| crystal | space group | case | method | remark | result | measured |
|---|---|---|---|---|---|---|
| LiRhSi$_{2}$ | P2$_{1}$/m | - | PBEsol | - | atomic volume 14.0 Å3/atom | - |
| Mo$_{2}$N$_{3}$Ta | R32 | - | r2SCAN | - | elastic stiffness constant C$_{33}$ 761.2 GPa; elastic stiffness constant C$_{44}$ 160.7 GPa; isotropic Poisson ratio (VRH) 0.270; polycrystalline longitudinal elastic wave velocity v$_{l}$ 7.504 km s⁻¹; v$_{t}$ (polycrystal) 4.213 km s⁻¹; Debye temperature from elastic constants 641.1 K | - |
| TaTi$_{2}$W$_{6}$ | C2/m | - | PET-OMat-S (machine-learned potential) | - | isotropic shear modulus μ (Hill approximation) 70.11 GPa; Hill-averaged Young's modulus 190.9 GPa; isotropic Poisson ratio (VRH) 0.362; polycrystalline longitudinal elastic wave velocity v$_{l}$ 4.558 km s⁻¹; v$_{t}$ (polycrystal) 2.121 km s⁻¹; Debye temperature from elastic constants 280.3 K | - |
| Sr2Y2O2S3 | C2/m | - | r2SCAN | doubtful | hole eff. mass (directional harmonic avg.) 0.790 m₀ | - |
| CuRu$_{2}$Zr$_{3}$ | P4/mmm | - | PBEsol | - | formation energy from the elements -0.46 eV per atom | - |
| orthorhombic tridymite (silica) | C222$_{1}$ | under +5.4% shear between [001] and [100] | HSE06+BSE | - | electron–hole binding energy of the lowest direct excitonic state 1.341 eV; n(589 nm) with excitonic effects 1.524 | unstrained SiO2 (quartz, P3121): refractive index 1.553 (at 589.3 nm, 293 K); unstrained SiO2 (α-quartz, P3121): exciton binding energy 0.6 eV (single crystal, approximate, absorption edge minus first exciton peak) |
| Co$_{2}$Pt | P$\bar{3}$m1 | biaxial ε$_{∥}$ = +2%, (0001) plane | MEAM (force field) | - | strain energy E$_{s}$ 11.49 meV per atom; half-trace of the in-plane stress tensor (compression negative) 6.837 GPa | - |
| PbB2ZrO6 | R-3 | at 8 GPa | HSE06+BSE | - | electron–hole binding energy of the lowest direct excitonic state 0.577 eV; E$_{X}$ (lowest bright state) 4.867 eV; n(589 nm) with excitonic effects 2.167 | - |
| Ag$_{7}$Cu | R$\bar{3}$m | (0001) in-plane biaxial strain of -3%, no out-of-plane cell relaxation | PET-OMat-S (machine-learned potential) | - | strain energy E$_{s}$ 22.45 meV per atom; half-trace of the in-plane stress tensor (compression negative) -7.763 GPa | - |
| AsI$_{4}$O$_{12}$Rb | C2 | - | SOGGA | doubtful | hole eff. mass (directional harmonic avg.) 4.568 m₀ | - |
| Pt4Au3 | R3 | - | EAM (force field) | - | elastic stiffness constant C$_{44}$ 30.93 GPa; isotropic Poisson ratio (VRH) 0.423; polycrystalline longitudinal elastic wave velocity v$_{l}$ 3.663 km s⁻¹; v$_{t}$ (polycrystal) 1.340 km s⁻¹; Debye temperature from elastic constants 180.6 K | - |
| LuO$_{7}$Si$_{2}$Y | C2 | at the lattice parameters of YLuGe$_{2}$O$_{7}$ | HSE06+BSE | doubtful | electron–hole binding energy of the lowest direct excitonic state 0.840 eV; E$_{X}$ (lowest bright state) 5.454 eV; n(589 nm) with excitonic effects 1.840 | - |